Calculated properties

Task: estimate the PBEsol result for the (1 0 0) facet of PbSn4Se5 (#12) (12.2 Å thick) (remark: doubtful: the cells may differ in a second way, such as a distortion that only some of them made, so their differences needn't come from the stated change).
Answer: surface energy per unit area 0.3 J/m2

Q: What does SevenNet-l3i5 (machine-learned potential) give for the (11-20) surface of Co4Pd (R-3m) (7.6 Å film)?
A: The surface energy per unit area is 2.1 J/m2.